MVS gives Ga4Te3Se in Pm, No. 6 (+1.5% shear deformation between [100] and [010]) a theoretical smallest direct gap of 1.489 eV.